Bi4Te4I3Cl (Cm) | r²SCAN+D3(BJ) (remark: without LO-TO splitting) | ω_max(Γ): 169 cm⁻¹
TlBiSe2 (R3m) | DFT-PBEsol (remark: without LO-TO splitting) | ω_max(Γ): 148 cm⁻¹
Al2RuHf (F-43m) | DFT-PBEsol (remark: without LO-TO splitting) | ω_max(Γ): 339 cm⁻¹
AuBa (P6_3/mmc) | HSE03 (remark: without LO-TO splitting) | ω_max(Γ): 131 cm⁻¹
HfCu (P4/nmm) | MACE-MPA-0 (machine-learned potential) (remark: without LO-TO splitting) | ω_max(Γ): 155 cm⁻¹
Se5S3 (P1) | r²SCAN+D3(BJ) (remark: without LO-TO splitting) | ω_max(Γ): 417 cm⁻¹
SnNbHf2 (P4/mmm) | DFT (r2SCAN) (remark: without LO-TO splitting) | ω_max(Γ): 193 cm⁻¹
ScHg2CuSe4 (I-4) | DFT-PBEsol (remark: without LO-TO splitting) | ω_max(Γ): 274 cm⁻¹
GaCuMg4 (I422) | PET-OMat-S (machine-learned potential) (remark: without LO-TO splitting) | ω_max(Γ): 256 cm⁻¹
AlGaPSb (Pmm2) | DFT-PBEsol (remark: without LO-TO splitting) | ω_max(Γ): 396 cm⁻¹
LaBa2S3 (P-3m1) | DFT (r2SCAN) (remark: without LO-TO splitting) | ω_max(Γ): 234 cm⁻¹
Hg4MgSTe4 (Imm2) | DFT-PBEsol (remark: without LO-TO splitting) | ω_max(Γ): 313 cm⁻¹
TaLaSrBaO6 (Cm) | DFT (r2SCAN) (remark: without LO-TO splitting) | ω_max(Γ): 779 cm⁻¹
Al3GaN2As2 (P3m1) | hybrid DFT (HSE06) (remark: without LO-TO splitting) | ω_max(Γ): 700 cm⁻¹
AlBAs2 (R3m), under an applied pressure of 5 GPa | DFT (r2SCAN) (remark: without LO-TO splitting) | ω_max(Γ): 692 cm⁻¹
Ir2LaB2N (I4/mmm) | PET-OMAD-S (machine-learned potential) (remark: without LO-TO splitting) | ω_max(Γ): 1128 cm⁻¹